Within rev-vdW-DF2, the band of the bend of OH bonded to Si (mixed with the bend of CH bonded to two C and Hf; one mode per cell) at the reacting site after the step O-Hf(C5H5)2Cl* + H2O → O-Hf(C5H5)2(OH)* + HCl (earlier: HfCp2Cl2 binds at O-H and loses Cl as HCl) on hydroxylated α-cristobalite SiO2(101) (single silanols, 4.9 OH/nm²) (slab model with a cell area of 1.6 nm²) (remark: such values missed their lab check in r2SCAN+rVV10; the product may have lower forms) is found to have a harmonic wavenumber of 1088 cm-1.

Within DFT-PBEsol, the band of the antisymmetric C-H stretch of CH3 bonded to Si (2 modes per cell) at the reacting site before the step SiMe3* → SiMe2* + Me* (earlier: SiMe3(NMe2) dissociates at its bond to NMe2) on clean Ru(0001) (slab model with a cell area of 1.0 nm²) (remark: such values missed their lab check in r2SCAN+rVV10) is found to have a harmonic wavenumber (intensity-weighted mean) of 3030 cm-1.

The band of the bend of NH bonded to two Si (the highest in wavenumber of 3 such; one mode per cell) at the reacting site after the step N-H* + Si(nPr)Cl3 → N-Si(nPr)Cl2* + HCl on β-Si3N4(0001) with 6.0 NH2/nm² and 6.0 NH/nm² (slab model with a cell area of 1.5 nm²) was studied in r2SCAN+rVV10 (remark: such values missed their lab check in r2SCAN+rVV10; the product may have lower forms), where its harmonic wavenumber equals 1297 cm-1.

The band of the Si-H stretch of SiH bonded to Ge and two Si (one mode per cell) beside the reacting site before the step SiH2Cl2(g) → SiH2Cl* + Cl* (at two bonded surface atoms (bare Si and bare Ge)) on otherwise hydrogen-covered silicon (110) face (slab model with a cell area of 1.3 nm²) was studied in r2SCAN+rVV10, where its harmonic wavenumber equals 2130 cm-1, its anharmonic wavenumber (Morse estimate) equals 2049 cm-1 and its harmonic wavenumber with D in place of H equals 1531 cm-1.